Computed values

ωB97X-D3(BJ) run on transition state of the gas-phase ligand metathesis of ZrF4 with SiH(CH3)3 yielding ZrHF3 and SiF(CH3)3, reaction path with 2S+1 = 1 finished: Zr-F distance (breaking bond) = 2.12 Å, Zr-F Mayer bond order (breaking bond) = 0.42, Si-H distance (breaking bond) = 1.74 Å, Si-H Mayer bond order (breaking bond) = 0.42, Zr-H distance (forming bond) = 1.95 Å, Zr-H Mayer bond order (forming bond) = 0.49
ωB97X-D3(BJ) run on the gas-phase ligand exchange ZrF4 + GeH4 → ZrHF3 + GeH3F finished: Zr-F distance (reacting bond in the first reactant) = 1.90 Å, Zr-F Mayer bond order (reacting bond in the first reactant) = 0.92, Hirshfeld charge on the Zr in the first reactant = 1.06 e, Ge-H distance (reacting bond in the second reactant) = 1.53 Å, Ge-H Mayer bond order (reacting bond in the second reactant) = 0.96, Hirshfeld charge on the Ge in the second reactant = 0.24 e